Calculated properties

Task: estimate the DFT (PBEsol) result for a slab model of the (11-20) surface of bismuth (Bi) (approximately 12 Å thick, with In on the outermost Bi sites).
Answer: density of states within about 0.2 eV of the Fermi level 0.596 states/eV per atom

Task: estimate the DFT (PBEsol) result for the (11-20) surface of CdNiSe2 (R3m) (8.2 Å film).
Answer: density of states within about 0.2 eV of the Fermi level 0.779 states/eV per atom, spin polarisation near the Fermi level 10.90 % and largest spin moment on one atom 0.310 μB